Q: What does r2SCAN give for nitrogen at the coincidence-lattice interface between the (110) face of Mo and the (0001) face of Ru (areal solute density 1/1.05 nm⁻², commensurate 15:16 surface cells, θ = 24.7°, ε(Ru) = 3%, 0.9%) (remark: this method missed its lab check; an idealized interface, with no sites tried inside the Ru)?
A: The Rice-Wang change in the work of separation per solute atom (negative if embrittling) (solute on the Mo fracture surface) is -1.65 eV and the change in the work of separation per area (solute on the Mo fracture surface) is -0.25 J/m².

Q: What does r2SCAN give for an In atom (bonded to 6 O at 2.12 to 2.43 Å) in amorphous In-Ga-Zn-O (In:Ga:Zn = 2:3:1) (no defects, quench #1) (remark: such values missed their lab check, which had only other elements; a learned potential made the glass)?
A: The quadrupole coupling C_Q of ¹¹⁵In is 106 MHz and the field-gradient asymmetry η is 0.44.

Q: What does r²SCAN with HSE06 band edges give for a substitutional bromine impurity in diamond-cubic Ge (Fd-3m) (remark: an unsure finite-size correction; spin-orbit coupling matters here, and is left out; this method missed its lab check)?
A: The transition level above valence band (+1/0) is 0.41 eV and the transition level below conduction band (+1/0) is 0.35 eV.

Q: What does PBEsol give for N_i diffusion in bcc Nb (path: the lowest for long-range travel) (remark: this method makes the host too soft in shear; an unconfirmed saddle; this method missed its lab check)?
A: The migration barrier at a hydrostatic volume change of -1.5% is 1.512 eV, the migration barrier at a hydrostatic volume change of +1.5% is 1.439 eV, the migration barrier at -2% biaxial strain in the (110) plane in the most favourable orientation is 1.480 eV, the migration barrier at +2% biaxial strain in the (110) plane in the most favourable orientation is 1.531 eV, the migration barrier at -1% strain under uniaxial stress along [100] in the most favourable orientation is 1.469 eV and the migration barrier at +1% strain under uniaxial stress along [100] in the most favourable orientation is 1.520 eV.

Q: What does harmonic transition-state theory on optB88-vdW//rev-vdW-DF2 give for the loss of one H atom from adsorbed CH2CCH2 to the Ru(0001) surface, leaving CH2CCH* and H* (remark: the same calculation in rev-vdW-DF2 missed its lab check on barriers)?
A: The log10 of the forward rate constant in s⁻¹ (200 °C) is 9.1, the log10 of the forward rate constant in s⁻¹ (300 °C) is 9.8, the log10 of the forward rate constant in s⁻¹ (400 °C) is 10.3, the log10 of the backward rate constant in s⁻¹ (300 °C, per site at unit coverages) is 5.5 and the log10 of the reaction probability per collision from the gas (300 °C) is 0.0.

Q: What does r²SCAN+rVV10+SOC give for isolated fluorine adatom on an unsupported 2H-MoSe2 monolayer (remark: such values missed their lab check)?
A: The transition level above valence band (+1/0) is 0.10 eV, the transition level below conduction band (+1/0) is 1.36 eV, the transition level relative to the vacuum level (+1/0) is -5.38 eV, the transition level above valence band (0/-1) is 0.61 eV, the transition level below conduction band (0/-1) is 0.85 eV and the transition level relative to the vacuum level (0/-1) is -4.87 eV.

Q: What does transition-state theory on r²SCAN+rVV10 give for the reaction N-H* + HfCp(NMe2)3 → N-Hf(C5H5)(NMe2)2* + HNMe2 (HfCp(NMe2)3 = (cyclopentadienyl)tris(dimethylamido)hafnium) at a full inhibitor layer of acetic acid (bound by AcOH + NH2* → C2H3O2* + NH3; 4.3 per nm²) on a-Si3N4 with 4.3 NH2/nm² and 4.3 NH/nm² (1.16 nm² supercell, gas pressure 10 Pa) (remark: not checked against measurements; a spectator ligand has slipped on or left its metal; from a constrained structure, not a true saddle; its edge-sharing tetrahedra may be unusually reactive; one patch of a glass that a learned potential made; the slab has a lower form; with estimated vibrations)?
A: The log10 of the net rate per site in s⁻¹, ignoring competing reactions (150 °C) is -20.6, the log10 of the net rate per site in s⁻¹, ignoring competing reactions (250 °C) is -17.5 and the log10 of the net rate per site in s⁻¹, ignoring competing reactions (350 °C) is -15.4.

Q: What does HSE06 on r²SCAN geometries give for a Zn atom (bonded to 4 O; 3.55 Å from the defect) at an O vacancy (charge 0; the missing O was bonded to 2 In and 1 Ga; nearest metals In at 1.5 Å, In at 1.6 Å, Ga at 2.9 Å, Ga at 3.1 Å and In at 3.4 Å) in amorphous In-Ga-Zn oxide (In:Ga:Zn = 3:1:2) (remark: such values missed their lab check; a learned potential made the glass; it may ionize in a larger cell; includes a lasting rearrangement of the glass; the sign means little, as η is near 1)?
A: The quadrupole coupling C_Q of ⁶⁷Zn is -17.2 MHz.

Q: What does detailed balance with unit sticking on r²SCAN+rVV10//rev-vdW-DF2 give for H2O/Mo(111) (remark: the same calculation in rev-vdW-DF2 missed its lab check on binding energies)?
A: The log10 of the desorption rate constant in s⁻¹ (200 °C) is 6.1, the log10 of the desorption rate constant in s⁻¹ (300 °C) is 7.6 and the log10 of the desorption rate constant in s⁻¹ (400 °C) is 8.6.

Q: What does r²SCAN+rVV10 give for the reaction O-H* + Hf(NEtMe)4 → O-Hf(NEtMe)3* + HNEtMe (first ligand exchange) on hydroxylated monoclinic ZrO2(-111), with 2.3 terminal OH, 2.3 bridging OH and 2.3 H2O per nm² (1.33 nm² surface cell) (remark: not checked against measurements; other bonds change too)?
A: The adsorption energy before reaction (negative if bound) is -1.48 eV.

Q: What does HSE06 give for interstitial O in amorphous In-Ga-Zn oxide (In:Ga:Zn = 10:1:1) (at a site where it rests at charge 0 as a peroxide ion, with O bonded to In at 2.28 Å, In at 2.28 Å, and O bonded to Ga at 1.92 Å, In at 2.23 Å, In at 2.60 Å) (remark: a learned potential made the glass; not checked against measurements, and a related check on crystals missed; the RPA puts such levels lower in energy; one site in one model; includes a lasting rearrangement of the glass)?
A: The transition level below conduction band (0/-2) is 0.62 eV.

Q: What does CCSD(T)-corrected RPA+rSE//r²SCAN+rVV10 give for RuCp2 adsorbed on α-cristobalite SiO2(101) with 4.9 F per nm² (molecular adsorbate, areal density 0.61 nm⁻²) (remark: not checked against measurements; the cluster correction is less sure than usual)?
A: The adsorption energy (negative if bound) is -0.37 eV.

Q: What does r2SCAN give for a peroxide defect formed by hole self-trapping (charge state +2) in amorphous In-Ga-Zn-O (In:Ga:Zn = 1:3:2) (on atoms within a few Å of an O site at the top of the valence band, originally bonded to Ga at 1.91 Å, Zn at 1.94 Å, In at 2.02 Å, Fermi level at the conduction band minimum, against the perfect film) (remark: a learned potential made the glass; not checked against measurements, and a related check on crystals missed; one site in one model; the holes would rather be in the valence band)?
A: The formation energy (charge +2) is 4.06 eV.

Q: What does PBEsol (partly with r²SCAN force constants) + T-matrix and Boltzmann transport give for C on O's site in MgO (Fm-3m) (charge -2, no free-carrier scattering, 1e20 defects/cm³) (remark: the same calculation in r2SCAN missed its lab check on dopants that give free carriers; the defect's scattering is probably a little low)?
A: The lattice thermal conductivity at 300 K (with only the defect's force-constant change) is 45.1 W/(m K).

Task: estimate the transition-state theory on optB88-vdW//r²SCAN+rVV10 result for the reaction Ru(dmbd)(CO)3 → C9H9O3Ru* + H* (by C-H scission; Ru(dmbd)(CO)3 = tricarbonyl(2,3-dimethylbutadiene)ruthenium) on clean (110) facet of W (1.13 nm² supercell, gas pressure 10 Pa) (remark: r2SCAN+rVV10 missed its lab check on sticking probabilities; assumes that the H is carried off; with estimated vibrations).
Answer: log10 of the net rate per site in s⁻¹, ignoring competing reactions (150 °C) 2.3, log10 of the net rate per site in s⁻¹, ignoring competing reactions (250 °C) 3.9, log10 of the net rate per site in s⁻¹, ignoring competing reactions (350 °C) 4.1 and log10 of the net rate per site in s⁻¹, ignoring competing reactions (450 °C) 4.1

Q: What does PBE0-D3(BJ)//ωB97X-D3(BJ) give for gaseous B(NHMe)3 (name: tris(methylamino)borane) (remark: not checked against measurements)?
A: The adiabatic ionization energy is 7.77 eV.

Task: estimate the rev-vdW-DF2//r²SCAN+rVV10 result for the reaction HCl(g) → HCl(surface, split or whole) on initially clean (0001) facet of α-phase Al2O3 with HCl adsorbed to a surface density of 2.9 × 10¹⁴ molecules/cm² (1.37 nm² surface cell) (remark: not checked against measurements).
Answer: mean reaction energy (from zero up to this coverage) -2.02 eV and mean reaction energy (from 0.7 per nm² up to this coverage) -2.00 eV

Task: estimate the RPBE on rescaled rev-vdW-DF2 geometries result for Cl in place of one Co atom 4.3 Å below the Co/Si-terminated CoSi(100) surface (remark: the same calculation in rev-vdW-DF2 missed its lab check on pure metals; the clean slab may be magnetic; metastable, as a structure with a displaced host atom lies lower).
Answer: substitution energy (Cl taken from gaseous HCl minus ½ H2, Co returned to ferromagnetic solid Co) 6.95 eV

Task: estimate the PBEsol on HSE06 geometries result for boron substituting for aluminum in wurtzite AlN (charge +1, spin 1/2, about Cs symmetry, nucleus: N with 3 Al at 1.88 to 1.90 Å, with the most spin).
Answer: isotropic ¹⁴N hyperfine coupling a 15.6 MHz, axial ¹⁴N hyperfine coupling b (A∥ = a + 2b) 31.2 MHz, quadrupole coupling eQVzz/h of ¹⁴N 4.97 MHz and net spin on the atom (in its Voronoi cell) 0.687 electrons

Task: estimate the r²SCAN+rVV10 on r²SCAN geometries result for Cu_i in amorphous Si2N2O (ground-state site in each structural model, averaged over models) (remark: not checked against measurements; a learned potential made the glass; the guest binds to a flaw of the glass in some cells; inside a band).
Answer: transition level above valence band (+2/+1) -0.61 eV

Q: What does PBEsol give for the band of the Si-H stretch of SiH bonded to three Si (one mode per cell) at the reacting site after the step Si2H6(g) → Si2H5* + H* (at the two atoms of one dimer (bare Si and bare Si)) on clean Si(001)-2×1 (2.4 nm² cell) (remark: the product may have lower forms)?
A: The mean length of the stretching bonds is 1.508 Å.

Task: estimate the ωB97X-D3(BJ) result for gaseous MoCl3(NEtMe)⁺ (doublet, cation of: trichloro(ethylmethylamido)molybdenum).
Answer: Hirshfeld charge on the Mo atom 0.76 e, least positive Hirshfeld charge on one Cl atom -0.05 e, most positive Hirshfeld charge on one Cl atom -0.01 e, Hirshfeld charge on the ethylmethylamido ligand 0.35 e, Hirshfeld spin population on the Mo atom 0.83 and lowest Hirshfeld spin population on one Cl atom 0.06

Q: What does LAK on r²SCAN geometries give for a Ga atom (bonded to 4 O; 2.59 Å from the defect) at interstitial H (charge -1; as a hydroxyl; nearest metals Ga at 2.6 Å, In at 2.9 Å, In at 3.0 Å, Ga at 3.8 Å and Zn at 3.8 Å) in low-density non-crystalline InGaZnO4 (mass density 4.75 g/cm³) (remark: such values missed their lab check; a learned potential made the glass; metals trap two of the electrons, and in HSE06 such forms are almost never as stable as charge +1)?
A: The quadrupole coupling C_Q of ⁷¹Ga is 6.9 MHz.

Q: What does harmonic transition-state theory on rev-vdW-DF2 give for the reaction SiHCH2CHCH2* → SiCH2CHCH2* + H* on Si-terminated CoSi2(111) (remark: this method missed its lab check on barriers)?
A: The log10 of the forward rate constant in s⁻¹ (200 °C) is 4.9, the log10 of the forward rate constant in s⁻¹ (300 °C) is 6.5, the log10 of the forward rate constant in s⁻¹ (400 °C) is 7.7 and the log10 of the backward rate constant in s⁻¹ (300 °C, per site at unit coverages) is 4.1.

Q: What does B2GP-PLYP-D3(BJ)//ωB97X-D3(BJ) give for the ionizing collision of an electron with a free MoHCl molecule producing MoH + Cl⁺ + 2e (remark: not checked against measurements)?
A: The thermochemical threshold energy at 0 K is 16.81 eV.

Q: What does B2GP-PLYP-D3(BJ)//ωB97X-D3(BJ) give for the gas-phase dissociative ionization e⁻ + Ru(OAc)3 → Ru(OAc)2⁺ + OAc + 2 e⁻ (remark: not checked against measurements)?
A: The thermochemical threshold energy at 0 K is 11.13 eV.

Q: What does HISS give for Au on In's site in zinc-blende InP (F-43m) (net spin 1 μB at charge -1 and 0 μB at charge -2) (remark: from an extrapolated curve; such barriers missed their lab check, and real ones can be far lower)?
A: The classical capture barrier from the configuration-coordinate curves (hole capture at charge -2) is 1.16 eV.

Q: What does optB88-vdW//rev-vdW-DF2 give for SiH4* + Br* → SiH3* + HBr* on the Si-terminated C49-TiSi2(021) surface (lattice parameters a < c < b) (remark: not checked against measurements)?
A: The reaction energy (each species adsorbed separately) is 0.63 eV.

Q: What does r2SCAN give for substitutional N on the O site in amorphous In-Ga-O (In:Ga = 1:2) (on a host O site, original nearest neighbours Ga (1.89 Å), Ga (2.10 Å), In (2.21 Å) and In (2.24 Å)) (remark: a learned potential made the glass; not checked against measurements, and a related check on crystals missed; a single hole may be bound too weakly; one site in one model)?
A: The transition level below conduction band (+1/0) is 0.50 eV, the transition level below conduction band (0/-1) is 0.80 eV, the transition level above valence band (+1/0) is 1.22 eV and the transition level above valence band (0/-1) is 0.92 eV.

Q: What does r2SCAN give for O interstitial in 1:1:4 (In:Ga:Zn) amorphous In-Ga-Zn oxide (at a site where it rests at charge 0 as a peroxide ion, with O bonded to Zn at 1.94 Å, Zn at 2.02 Å, Zn at 2.26 Å, and O bonded to In at 2.11 Å, In at 2.19 Å) (remark: a learned potential made the glass; not checked against measurements, and a related check on crystals missed; one site in one model)?
A: The transition level above valence band (0/-2) is 0.58 eV.

Task: estimate the r²SCAN+rVV10 result for a free-standing (110) film of 8 cation layers cut from monoclinic (P21/c) Hf0.5Zr0.5O2 (Hf and Zr in alternate planes, with 2 H2O taken up on each face per 38 Å² cell) (remark: not checked against measurements).
Answer: mean bond length of H2O bound to 1 cation (at the surface) 2.25 Å and mean Bader charge of H2O bound to 1 cation (at the surface) 0.01 e

Task: estimate the HSE06 result for carbon substituting for oxygen in beta-Ga2O3 (C2/m) (at the O site with 3 Ga neighbors (average distance 1.87 Å), spin moment 0 μB in the 0 charge state and 1 μB in the -1 charge state) (remark: one vibration describes it poorly; such values missed their lab check).
Answer: Huang Rhys factor (charge 0, from the geometry of charge -1) 23, effective phonon energy (charge 0, along the 0/-1 configuration coordinate) 73 meV and effective phonon energy (charge -1, along the 0/-1 configuration coordinate) 35 meV